Calculated properties

cubic TlCoF3 in Pm-3m by r2SCAN+U → average vibrational frequency of the thallium atoms 56 cm⁻¹, average vibrational frequency of the cobalt atoms 208 cm⁻¹, average vibrational frequency of the fluorine atoms 234 cm⁻¹
orthorhombic YAgSnS4 in Imma by DFT-r2SCAN (remark: has imaginary modes) → frequency of the most unstable phonon mode -9 cm⁻¹, maximum phonon wavenumber 336 cm⁻¹
tetragonal spinel Mn2TiO4 by r2SCAN+U and HSE06 → highest thickness-shear piezoelectric coupling K² 0.0 %, max. e31,f (clamped film) 0.02 C/m², maximum piezoelectric energy-harvesting figure of merit (FOM) 0 GPa
rhombohedral Ta3Sb(PO4)6 in R3, hole-type charge carriers by HSE06 with spin–orbit coupling (remark: The holes are so heavy that they may hop rather than move in bands, which the calculation assumes) → Seebeck coefficient (1e+18 cm⁻³ doping, 900 K) 721 μV/K, Seebeck coefficient (1e+19 cm⁻³ doping, 900 K) 522 μV/K, Seebeck coefficient (1e+20 cm⁻³ doping, 900 K) 322 μV/K, Seebeck coefficient (1e+21 cm⁻³ doping, 900 K) 102 μV/K